Simulation summary

r2SCAN predicts that the 119Sn Mössbauer parameters of Ca5Zn4Sn in P4/mmm has a δIS (Sn, rel. to CaSnO3 or SnO2) of 2.21 mm/s, a quadrupole splitting (QS) at the Sn site of 1.20 mm/s, a principal EFG component Vzz at the Sn site of -14.5 ×10²¹ V/m² and a ηQ(Sn) of 0.00.
r2SCAN predicts that hafnium in Im-3m has a Hf 5d PDOS per atom integrated over occupied states of 3.1 and a mean energy of the filled hafnium 5d states measured from the Fermi level of -1.31 eV.
r2SCAN+U+rVV10 gives KMn2SnBr8 in P-3 a formation energy of -1.12 eV per atom.
HSE06 predicts that InAsS4 in I-4 has a calculated energy band gap of 2.93 eV.
r2SCAN gives Sr4AgF10 in R-3m a formation energy of -3.62 eV per atom.
r2SCAN+rVV10 predicts that Nb3VS8 in R-3m has a ρλ product along the least favorable axis of 286 ×10⁻¹⁶ Ω m².
r2SCAN predicts that Mg14NbZn in P-6m2 has a N(EF) of 0.42 per eV per atom.
r2SCAN predicts that germanium dioxide in Ama2 has a dE_g/dP of 25.1 meV/GPa, a calculated V(dE_g/dV) of -0.75 eV, a calculated direct-gap volume deformation potential aV of -2.28 eV and a hydrostatic bulk modulus of 29.8 GPa. As measured, GeO2 (rutile, P42/mnm) has a bulk modulus of 257.6 GPa (ultrasonics).
r2SCAN gives BaPt3In4 in R-3m a Ba 5p PDOS per atom integrated over occupied states of 6.0, a mean energy of the filled barium 5p states measured from the Fermi level of -13.49 eV, a Pt 5d PDOS per atom integrated over occupied states of 9.2, a mean energy of the filled platinum 5d states measured from the Fermi level of -3.10 eV, an In 5s PDOS per atom integrated over occupied states of 1.2 and a mean energy of the filled indium 5s states measured from the Fermi level of -5.63 eV.
r2SCAN+rVV10 gives TlCa2AcTe4 in P2/m a conduction-band effective mass of 0.45 m_e.
r2SCAN+rVV10 gives NbOsTe4 in Pmn21 a Te 5p PDOS per atom integrated over occupied states of 4.1 and a mean energy of the filled tellurium 5p states measured from the Fermi level of -3.14 eV.
r2SCAN predicts that Mg2Pd2Au in Cmc21 has a reflectivity at 450 nm of 55 %, a reflectivity at 550 nm of 58 %, a reflectivity at 633 nm of 68 % and a reflectivity at 650 nm of 69 %.
r2SCAN+U predicts that Ba4CePu3O12 in Cm has a magnitude of the Pu spin magnetic moment with spin-orbit coupling of 3.38 Bohr magnetons and a net spin magnetic moment including spin–orbit interaction of 11.52 μB per formula unit.
r2SCAN+U gives NbV2O7 in Pa-3 a N_4d(EF) of Nb in states/(eV·Nb atom) of 0.60, a N_3d(EF) of V in states/(eV·V atom) of 0.89 and a N_2p(EF) of O in states/(eV·O atom) of 0.078.
r2SCAN gives LaRu2Sb2 in I4/mmm a La 5d PDOS per atom integrated over occupied states of 2.1, a mean energy of the filled lanthanum 5d states measured from the Fermi level of -2.60 eV, a La 4f PDOS per atom integrated over occupied states of 0.2, a mean energy of the filled lanthanum 4f states measured from the Fermi level of -1.76 eV, a Ru 4d PDOS per atom integrated over occupied states of 7.6 and a mean energy of the filled ruthenium 4d states measured from the Fermi level of -2.40 eV.
r2SCAN predicts that BaSrP2O7 in Pnma has an energy above the ground-state hull of 0.0 meV atom⁻¹, a cohesive energy (E_coh) of 5.79 eV per atom and a ρ of 3.88 g/cm^3.
r2SCAN predicts that RbPaWO6 in Imma has a Rb 4p PDOS per atom integrated over occupied states of 6.0, an occupied Rb 4p band center relative to the valence band maximum of -9.62 eV, a Pa 6d PDOS per atom integrated over occupied states of 1.6, an occupied Pa 6d band center relative to the valence band maximum of -3.02 eV, a Pa 5f PDOS per atom integrated over occupied states of 1.5 and an occupied Pa 5f band center relative to the valence band maximum of -1.78 eV.
r2SCAN predicts that CaCu2Al4 in Pnma has a formation energy of -0.30 eV per atom.
r2SCAN predicts that LaMg3P3 in P63/mmc has a rigidity modulus of 39.7 GPa, a Young modulus of 98.7 GPa, a Poisson's ratio of 0.24, a ρ of 3.07 g/cm^3, a hydrostatic bulk modulus of 64.2 GPa and a universal anisotropy index A^U of 0.06.
r2SCAN with spin–orbit coupling gives ZnInGaTe2S2 in C2 a valence-band spin splitting Δv of 15 meV, a valence-band spin-splitting constant of 0.26 eV Å, a conduction-band spin splitting of 0.00 meV and a spin-splitting coefficient αCB of 0.18 eV Å.
r2SCAN gives FeCo2 in I4/mmm a width of the photon-energy range with hyperbolic dispersion of 0.00 eV and an absorptive part ε2 of the interband dielectric function averaged from 800 to 2500 nm of 23.
r2SCAN gives SrAg3Au in I4mm a real part of the dielectric constant at a wavelength of 633 nm of -8.0 and an ε″(633 nm) of 14.
r2SCAN+rVV10 predicts that C10H24Mn2O14 in P-1 has a bulk modulus B of 26 GPa.
r2SCAN gives Ti2FeGa3 in P63/mmc a formation energy of -0.37 eV per atom.